Computed values

r²SCAN+rVV10 gives InGa3Sb4 (space group P-43m) a net spin moment of 0.00 μB/atom.

r²SCAN+U gives GdBiTi2O7 (space group P21) (remark: the magnetic order is undecided) a net spin moment of 0.32 μB/atom.

r²SCAN predicts that CaPtHf$_2$O$_6$ (space group Cmmm, orthorhombic) has a net spin moment of 0.00 μB/atom.

r²SCAN+rVV10 gives BaSbSe2F (space group P21) a net spin moment of 0.00 μB/atom.

r²SCAN gives Be$_{16}$BC$_7$ (space group R$\bar{3}$m, rhombohedral) a net spin moment of 0.00 μB/atom.

r²SCAN predicts that Ba2Te7O16 (space group Cm) has a net spin moment of 0.00 μB/atom.

r²SCAN gives Cd2ZnS3 (space group Imm2) a net spin moment of 0.00 μB/atom.

r²SCAN gives LiPd$_2$Cu$_2$ (space group Amm2, orthorhombic) a net spin moment of 0.00 μB/atom.

r²SCAN+rVV10 predicts that Cs$_6$InSb$_3$ (space group P2$_1$/m, monoclinic) has a net spin moment of 0.00 μB/atom.

r²SCAN+rVV10 predicts that BiGa2Ge4SbTe12 (space group P1) has a net spin moment of 0.00 μB/atom.

PBEsol predicts that Ti$_3$Re$_2$Ge$_3$ (space group P6$_3$/mcm, hexagonal) has a net spin moment of 0.00 μB/atom.

r²SCAN+rVV10 predicts that TiCdAl$_{38}$Sb$_{40}$ (space group R3m, rhombohedral) (remark: the magnetic order is undecided) has a net spin moment of 0.01 μB/atom.

r²SCAN predicts that In$_5$GaPb$_4$ (space group P4/m, tetragonal) has a net spin moment of 0.00 μB/atom.

HSE06 gives LaPr(BO3)2 (space group P21/m) (remark: 4f moments left out) a net spin moment of 0.00 μB/atom.

r²SCAN predicts that ZrTi$_3$Ta$_{16}$N$_{24}$ (space group P312, trigonal) has a net spin moment of 0.00 μB/atom.

r²SCAN predicts that ZnIn$_3$S$_4$ (space group R$\bar{3}$m, rhombohedral) has a net spin moment of 0.00 μB/atom.